First-principles data

[DFT (r2SCAN)] Tl2ZrW3O12 in R-3m: mean atoms-in-molecules (AIM) charge on Tl = 0.86 e, mean atoms-in-molecules (AIM) charge on Zr = 2.73 e, mean atoms-in-molecules (AIM) charge on W = 3.20 e, mean atoms-in-molecules (AIM) charge on O = -1.17 e
[DFT (r2SCAN)] LaYNi2B2N2 in P4mm: ħω_p = 4.43 eV, root-mean-square Fermi velocity = 4.68 ×10⁵ m/s, ρ0 × λ = 12.4 ×10⁻¹⁶ Ω m², minimum plasma frequency = 4.38 eV, largest intraband plasma frequency = 4.46 eV, electrical resistivity times electron mean free path (ρ·λ) for transport along the best axis = 12.2 ×10⁻¹⁶ Ω m²
[DFT (r2SCAN)] Hf4ZrRh in P4/mmm: NN Hf–Rh separation = 2.81 Å, distance between nearest hafnium atoms = 3.08 Å, NN Hf–Zr separation = 3.21 Å
[r2SCAN+rVV10] ordered Cs1.5K0.5CuAs in Pm: number of 5p electrons per cesium atom in filled states = 5.9, barycentre of the filled part of the Cs 5p band referenced to the valence band edge Ev = -9.94 eV, number of 3p electrons per potassium atom in filled states = 6.0, barycentre of the filled part of the K 3p band referenced to the valence band edge Ev = -15.37 eV, number of 3d electrons per copper atom in filled states = 9.8, barycentre of the filled part of the Cu 3d band referenced to the valence band edge Ev = -2.11 eV
[DFT (r2SCAN)] WFeP in P21/m: Fermi-level density of states g(EF) in the presence of SOC = 0.63 per eV per atom, SOC-corrected cohesive energy = 5.44 eV per atom
[DFT (r2SCAN)] Y4CuGa in C2/c: gallium site moment = -0.06 μB
[DFT (r2SCAN)] La5Ni2As in I4/mcm: G = 10.3 GPa, tensile modulus = 29.0 GPa, Poisson's ratio (μ) = 0.41, ρ = 6.94 g cm⁻³, bulk modulus (K) = 50.8 GPa, elastic anisotropy index Aᵁ = 1.8
[DFT (r2SCAN)] Tl2ReF6 in P-3m1: mean atoms-in-molecules (AIM) charge on Tl = 0.92 e, mean atoms-in-molecules (AIM) charge on Re = 2.51 e, mean atoms-in-molecules (AIM) charge on F = -0.72 e